According to PET-OMAD-S (machine-learned potential), Li₂O in Fm-3m ((001)-plane biaxial strain: -1%) has a mean lattice thermal conductivity at 300 K of 20.90 W/(m K), a lattice thermal conductivity across the c axis at 300 K of 20.54 W/(m K), a lattice thermal conductivity along the c axis at 300 K of 21.62 W/(m K) and a mean lattice thermal conductivity at 300 K with a single isotope of each element of 21.59 W/(m K).
According to PBEsol, CdZnSe2 in R3m (on the lattice of CdZnS2) has a mean distance to the nearest neighbour of 2.384 Å and a mean distance from the Se site to its 4 nearest neighbours of 2.430 Å.